First-principles data

Within ωB97M-V//ωB97X-D3(BJ), gaseous BF2(OH2) (name: aquadifluoroboron) is found to have a B 2s share of the extra electron's orbital in the fragmented anion of 48 %, a B 2p share of the extra electron's orbital in the fragmented anion of 20 %, a F 2p share of the extra electron's orbital in the fragmented anion of 11 %, a O 2p share of the extra electron's orbital in the fragmented anion of 6 %, a share of the extra electron's orbital in the fragmented anion that lies outside the free atoms' occupied shells of 10 % and a root-mean-square radius of the extra electron's orbital in the fragmented anion of 1.6 Å.